evGW@r2SCAN run on orthorhombic AuCuRb2C4 (Pmmm), at p = 0.5 GPa finished: calculated Eg^dir = 3.747 eV
r2SCAN+rVV10 run on tetragonal Zn2Hg2BeSe5 (I-4m2) finished: calculated Eg^dir = 0.804 eV